Computed values

Task: estimate the hybrid DFT (HSE06) result for vasilite (Pd16S7) (relaxed using the r2SCAN functional).
Answer: ρλ at constant λ 30.3 ×10⁻¹⁶ Ω m²